Computed values

Task: estimate the r2SCAN+rVV10 result for Hf$_{2}$ZrSnSe$_{2}$S$_{6}$ [Cm].
Answer: formation energy per atom -1.44 eV/atom

Task: estimate the r2SCAN+rVV10 result for InGa$_{3}$P$_{2}$As$_{2}$ [P-4m2] (remark: doubtful: it includes the strain energy of another functional's geometry).
Answer: formation energy per atom -0.42 eV/atom

Task: estimate the PBEsol result for ordered YP$_{0.5}$Sb$_{0.5}$ [P4/mmm].
Answer: formation energy per atom -1.34 eV/atom

Task: estimate the r2SCAN result for In3AlS6 [R3].
Answer: formation energy per atom -0.87 eV/atom